GFN1-xTB (tight binding) gives rhombohedral ordered AlP0.75As0.25 (space group R3m) (+2.25% shear strain between [1-100] and [0001]) a strain energy of 1.057 meV/atom and a τ of 0.707 GPa. LDA predicts that tetragonal AlSc2N3 (space group I4/mmm) (+1.2% biaxial strain in the (110) plane) has a strain energy of 4.142 meV/atom and an average in-plane stress (tensile positive) of 5.581 GPa. PET-MAD-S 1.6 (machine-learned potential) predicts that monoclinic W2VGe3Si3 (space group Cm) (-1.5% biaxial strain in the (001) plane) has a strain energy of 8.725 meV/atom and an average in-plane stress (tensile positive) of -6.918 GPa. MACE-MPA-0 (machine-learned potential) predicts that tetragonal VTiSr2O6 (space group P4/mmm) (+0.8% biaxial strain in the (100) plane) has a strain energy of 1.572 meV/atom and an average in-plane stress (tensile positive) of 2.565 GPa. PET-MAD-S 1.6+D3(BJ) (machine-learned potential) gives trigonal Sn2TiS4Se2 (space group P-3m1) (-0.8% biaxial strain in the (0001) plane) a strain energy of 1.421 meV/atom and an average in-plane stress (tensile positive) of -1.270 GPa. rigid-ion Morse (force field) gives ScAlO3 (space group R3c) (+1.5% biaxial strain in the (0001) plane) a strain energy of 6.612 meV/atom and an average in-plane stress (tensile positive) of 6.918 GPa. PET-OMAD-S (machine-learned potential) gives C49 ZrSi2 (+3.6% biaxial strain in the (001) plane) a strain energy of 27.40 meV/atom and an average in-plane stress (tensile positive) of 7.300 GPa. PBEsol gives rhombohedral LuKS2 (space group R-3m) (+1.5% biaxial strain in the (10-10) plane) a strain energy of 3.313 meV/atom and an average in-plane stress (tensile positive) of 1.443 GPa. PET-MAD-S 1.6 (machine-learned potential) predicts that tetragonal SnInAg2 (space group P4/mmm) (+3% biaxial strain in the (001) plane, other dimensions held) has a strain energy of 14.92 meV/atom and an average in-plane stress (tensile positive) of 3.508 GPa. PET-OMat-S (machine-learned potential) gives hexagonal CoWGe (space group P-62m) (-3% biaxial strain in the (10-10) plane) a strain energy of 28.65 meV/atom and an average in-plane stress (tensile positive) of -11.48 GPa. PET-MAD-S 1.6 (machine-learned potential) predicts that B2 CoGa (space group Pm-3m) (-4.5% biaxial strain in the (001) plane, other dimensions held) has a strain energy of 64.10 meV/atom and an average in-plane stress (tensile positive) of -22.36 GPa. PBE predicts that Cu2TlInSe4 (space group I-4) (+1.2% uniaxial strain along [001]) has a strain energy of 0.368 meV/atom and a uniaxial stress (+ tensile, − compressive) of 0.418 GPa. PBE gives hexagonal ordered Si0.5Ge0.5 (space group P-6m2) (+0.8% biaxial strain in the (10-10) plane) a strain energy of 1.518 meV/atom and an average in-plane stress (tensile positive) of 1.364 GPa. rigid-ion Morse (force field) gives normal spinel Al2NiO4 (-0.75% uniaxial strain along [110]) a strain energy of 0.385 meV/atom and a uniaxial stress (+ tensile, − compressive) of -1.749 GPa. LDA gives In5PAs4 (space group I-4) (-3% uniaxial strain along [100]) a strain energy of 4.308 meV/atom and a uniaxial stress (+ tensile, − compressive) of -1.614 GPa. MACE-MPA-0 (machine-learned potential) predicts that zincblende GaSb (space group F-43m) (+4.5% biaxial strain in the (001) plane, other dimensions held) has a strain energy of 37.27 meV/atom and an average in-plane stress (tensile positive) of 4.052 GPa. PET-OMat-S (machine-learned potential) gives rhombohedral CeBaO2F2 (space group R3m) (+1% biaxial strain in the (10-10) plane) a strain energy of 0.970 meV/atom and an average in-plane stress (tensile positive) of 0.919 GPa. PBEsol predicts that monoclinic TiZrPbCaO6 (space group Pm) (+2% biaxial strain in the (010) plane) has a strain energy of 4.951 meV/atom and an average in-plane stress (tensile positive) of 2.882 GPa. PBEsol gives Ba3Y2S6 (space group I4/mmm) (+2.25% shear strain between [100] and [001]) a strain energy of 0.261 meV/atom and a τ of 0.166 GPa. PET-MAD-S 1.6 (machine-learned potential) gives zincblende ZnS (space group F-43m) (+1% uniaxial strain along [111]) a strain energy of 0.693 meV/atom and a uniaxial stress (+ tensile, − compressive) of 1.155 GPa. PBEsol+D3(BJ) gives orthorhombic ordered AlSeCl0.5Br0.5 (space group Pmm2) (+2.4% biaxial strain in the (001) plane, other dimensions held) a strain energy of 10.09 meV/atom and an average in-plane stress (tensile positive) of 3.260 GPa. PET-OMAD-S+D3(BJ) (machine-learned potential) predicts that ZnHgSSe (space group R3m) (+1% biaxial strain in the (0001) plane) has a strain energy of 1.529 meV/atom and an average in-plane stress (tensile positive) of 1.048 GPa. rigid-ion Morse (force field) predicts that ilmenite-type SnMnO3 (space group R-3) (+1.5% uniaxial strain along [1-100], other dimensions held) has a strain energy of 2.194 meV/atom and a uniaxial stress (+ tensile, − compressive) of 3.800 GPa. PBEsol+SOC predicts that SnGeSe2 (space group R-3m) (+1% biaxial strain in the (0001) plane) has a strain energy of 1.348 meV/atom and an average in-plane stress (tensile positive) of 0.897 GPa.